DFT results

| Compound | Space group | System | Theory | Remark | Result |
|---|---|---|---|---|---|
| Sc$_{3}$Ta$_{2}$NbC$_{6}$(010) surface | C2/m | thickness t = 9.5 Å | DFT (PBEsol) | - | density of states within about 0.2 eV of the Fermi energy 0.282 states/eV per atom |
| CaNi$_{4}$Sn$_{2}$(101) surface | I4/mcm | thickness t = 13.6 Å | DFT (PBEsol) | - | density of states within about 0.2 eV of the Fermi energy 0.658 states/eV per atom |
| CrAl$_{8}$(001) surface | I4/mmm | thickness t = 5.9 Å | r²SCAN+rVV10 | - | density of states within about 0.2 eV of the Fermi energy 0.532 states/eV per atom; DOS spin polarization near E$_{F}$ -3.49 %; maximum site-projected spin moment 3.772 μB |
| TaRu$_{2}$Ge(100) surface | I4/mmm | thickness t = 8.3 Å | DFT (PBEsol) | - | density of states within about 0.2 eV of the Fermi energy 0.872 states/eV per atom |
| LaPd$_{4}$In$_{2}$ | - | (101) thin film, slab thickness of about 9 Å, surface indexed in the ordered cell | N12 | - | density of states within about 0.2 eV of the Fermi energy 0.467 states/eV per atom |
| VMo$_{3}$(110) surface | Fm$\bar{3}$m | thickness t = 6.5 Å | HISS | doubtful | density of states within about 0.2 eV of the Fermi energy 0.758 states/eV per atom |
| CrMoCN(11$\bar{2}$0) surface | P$\bar{3}$m1 | thickness t = 6.9 Å | DFT (PBEsol) | - | density of states within about 0.2 eV of the Fermi energy 0.598 states/eV per atom; DOS spin polarization near E$_{F}$ 1.26 % |
| ZrIrPtZn(100) surface | I$\bar{4}$m2 | thickness t = 10.2 Å | MGGAC | - | density of states within about 0.2 eV of the Fermi energy 0.579 states/eV per atom |
| Cu$_{4}$Al | - | (110) thin film, ~12 Å slab cut parallel to {210} of the cubic parent structure, with Ni occupying the outermost Cu sites | HISS | - | density of states within about 0.2 eV of the Fermi energy 0.283 states/eV per atom |
| Sc$_{2}$MoSi$_{2}$ | P4/mbm | - | MS1 | - | density of states within about 0.2 eV of the Fermi energy 0.523 states/eV per atom |
| PdZn5 | Amm2 | (110) surface, 4.6 Å film | r2SCAN meta-GGA | doubtful | density of states within about 0.2 eV of the Fermi energy 0.329 states/eV per atom |
| YRuSb$_{2}$ | P4/nmm | - | SOGGA | - | density of states within about 0.2 eV of the Fermi energy 0.412 states/eV per atom |
| YScIrZn | - | (110) thin film, roughly 10 Å in thickness, outermost Sc sites occupied by Hf | HSE06 hybrid DFT | - | density of states within about 0.2 eV of the Fermi energy 0.577 states/eV per atom |
| Sc$_{2}$ZrCoCu$_{2}$Al$_{3}$(010) surface | Amm2 | thickness t = 17.0 Å | r2SCAN meta-GGA | - | density of states within about 0.2 eV of the Fermi energy 0.802 states/eV per atom |
| δ-Pd$_{2}$Al$_{3}$(10$\bar{1}$0) surface | P$\bar{3}$m1 | thickness t = 7.3 Å | DFT (PBEsol) | - | density of states within about 0.2 eV of the Fermi energy 0.346 states/eV per atom |
| ZrFe$_{6}$Ge$_{6}$(10$\bar{1}$1) surface | P6/mmm | thickness t = 11.3 Å | r2SCAN meta-GGA | not the ground state | density of states within about 0.2 eV of the Fermi energy 0.528 states/eV per atom; DOS spin polarization near E$_{F}$ -19.05 %; maximum site-projected spin moment 2.872 μB |
| Ti$_{2}$Rh(110) surface | I4/mmm | thickness t = 8.6 Å | r2SCAN meta-GGA | - | density of states within about 0.2 eV of the Fermi energy 1.069 states/eV per atom |
| Zr2CuZn6 | P-3m1 | (10-10) surface, 9.3 Å film | r2SCAN meta-GGA | - | density of states within about 0.2 eV of the Fermi energy 0.581 states/eV per atom |
| Fe$_{4}$Ni$_{5}$(010) surface | Immm | thickness t = 17.6 Å | r2SCAN meta-GGA | - | density of states within about 0.2 eV of the Fermi energy 0.763 states/eV per atom; DOS spin polarization near E$_{F}$ -59.07 %; maximum site-projected spin moment 3.181 μB |
| Ti$_{2}$Ir$_{3}$Sn$_{2}$(11$\bar{2}$0) surface | R3m | thickness t = 6.6 Å | optB88-vdW | - | density of states within about 0.2 eV of the Fermi energy 0.572 states/eV per atom |
| Ta$_{2}$W$_{3}$Mo$_{2}$ | - | (10$\bar{1}$1) thin film, slab thickness of about 11 Å, surface indexed in the ordered cell | DFT-LDA | - | density of states within about 0.2 eV of the Fermi energy 0.723 states/eV per atom |
| Zr$_{3}$Ag$_{5}$(110) surface | P4/mmm | thickness t = 9.4 Å | HSE06 hybrid DFT | - | density of states within about 0.2 eV of the Fermi energy 0.449 states/eV per atom |
| VCr7 | I4/mmm | - | r2SCAN meta-GGA | - | density of states within about 0.2 eV of the Fermi energy 0.537 states/eV per atom |
| TaMo | Pmmm | - | r²SCAN+SOC | - | density of states within about 0.2 eV of the Fermi energy 0.617 states/eV per atom |